DFT results

| Formula | Space group | Theory | Atomic volume [Å³ per atom] |
|---|---|---|---|
| monoclinic ordered Rb0.25K0.25Na0.5Br | #10 | r²SCAN+rVV10 | 31.2 |